According to PBEsol, the neutral Rb vacancy (V_{Rb}) (7-fold site) in Rb2FeI4 (#4) (28-atom cell) has a computed widest gap near the Fermi level of 0.724 eV and a computed gap between filled and empty levels of 0.000 eV. At the HSE06 level, ZnBiO3 (P-1) (remark: doubtful) shows a computed widest gap near the Fermi level of 2.194 eV.